Calculated properties

Task: estimate the DFT-PBEsol result for the (100) surface of SrCa2Ga2 (I4/mmm) (12.1 Å film).
Answer: surface energy σ 0.59 J/m^2

Q: What does DFT-HSE06 give for CN2Ti2V (001) (I4/mmm) (slab thickness = 12.7 Å) (remark: doubtful: it includes the strain energy of another functional's geometry)?
A: The surface energy σ is 1.01 J/m^2.

Q: What does DFT-HSE06 give for Ge3Ti4V (101) (I4/mcm) (slab thickness = 8.8 Å) (remark: doubtful: it includes the strain energy of another functional's geometry)?
A: The surface energy σ is 2.06 J/m^2.

Task: estimate the PET-OMAD-S (machine-learned potential) result for AlMg2Pd (0001) (P63/mmc) (slab thickness = 8.6 Å).
Answer: surface energy σ 0.85 J/m^2

Q: What does DFT (LDA) give for Ca2Ir2Ni (100) (Immm) (slab thickness = 4.3 Å)?
A: The surface energy σ is 1.90 J/m^2.

Task: estimate the DFT (LDA) result for Ca2F8Rh (100) (C2/m) (slab thickness = 9.0 Å) (remark: doubtful: it includes the strain energy of another functional's geometry).
Answer: surface energy σ 0.58 J/m^2

Q: What does r2SCAN+SOC give for AuPd6Zn2 (001) (Fmmm) (slab thickness = 12.0 Å) (remark: doubtful: it includes the strain energy of another functional's geometry)?
A: The surface energy σ is 1.66 J/m^2.

Task: estimate the DFT (LDA) result for Ga3MgNi4 (10-10) (R-3m) (slab thickness = 4.7 Å) (remark: doubtful: it includes the strain energy of another functional's geometry).
Answer: surface energy σ 1.50 J/m^2

Task: estimate the DFT-PBEsol result for CuZn8 (100) (I4/mmm) (slab thickness = 8.0 Å).
Answer: surface energy σ 1.04 J/m^2

Q: What does vdW-DF2 give for the (11-20) surface of In3GaN4 (R-3m) (4.8 Å film) (remark: doubtful: it includes the strain energy of another functional's geometry)?
A: The surface energy σ is 1.04 J/m^2.

Task: estimate the HISS+SOC result for Ag2AlBa (11-20) (R-3m) (slab thickness = 11.4 Å) (remark: doubtful: it includes the strain energy of another functional's geometry).
Answer: surface energy σ 0.78 J/m^2

Q: What does SevenNet-0 (machine-learned potential) give for COTi4 (110) (I41md) (slab thickness = 7.4 Å)?
A: The surface energy σ is 1.82 J/m^2.

Q: What does optB88-vdW give for Al2Sc (10-10) (P63/mmc) (slab thickness = 9.2 Å) (remark: doubtful: it includes the strain energy of another functional's geometry)?
A: The surface energy σ is 1.42 J/m^2.

Task: estimate the vdW-DF3-opt2 result for BaS3Sc2 (11-20) (P-3m1) (slab thickness = 7.6 Å) (remark: doubtful: it includes the strain energy of another functional's geometry).
Answer: surface energy σ 0.95 J/m^2

Task: estimate the DFT-PBEsol result for AgSb4Sn5 (100) (I4/mmm) (slab thickness = 9.0 Å).
Answer: surface energy σ 0.40 J/m^2

Task: estimate the MACE-MPA-0 (machine-learned potential) result for AlKO6Ti2 (110) (C2/c) (slab thickness = 13.5 Å).
Answer: surface energy σ 0.52 J/m^2

Q: What does DFT-r2SCAN give for scheelite EuO4V (001) (slab thickness = 5.7 Å)?
A: The surface energy σ is 0.76 J/m^2.

Q: What does DFT-r2SCAN give for ordered Hg0.5Zn0.5S (010) (Cm) (slab thickness = 3.9 Å)?
A: The surface energy σ is 0.29 J/m^2.

Q: What does vdW-DF3-opt2 give for Ba6F2NO3 (010) (C2/m) (slab thickness = 17.6 Å) (remark: doubtful: it includes the strain energy of another functional's geometry)?
A: The surface energy σ is 0.51 J/m^2.

Task: estimate the HISS result for the (100) surface of Fe3Al4 (I4/mmm) (7.4 Å film) (remark: doubtful: it includes the strain energy of another functional's geometry).
Answer: surface energy σ 1.60 J/m^2

Q: What does DFT-PBEsol give for EuPPd (11-20) (P63/mmc) (slab thickness = 8.2 Å)?
A: The surface energy σ is 1.40 J/m^2.

Task: estimate the PET-MAD-S 1.6+D3(BJ) (machine-learned potential) result for Mg3S2Se (010) (Cc) (slab thickness = 12.2 Å).
Answer: surface energy σ 0.74 J/m^2

Q: What does PET-MAD-S 1.6+D3(BJ) (machine-learned potential) give for antifluorite GeMg2 (110) (Fm-3m) (slab thickness = 6.7 Å)?
A: The surface energy σ is 1.13 J/m^2.

Q: What does DFT-r2SCAN give for the (010) surface of CsPdBr3 (C2/m) (10.7 Å film)?
A: The surface energy σ is 0.06 J/m^2.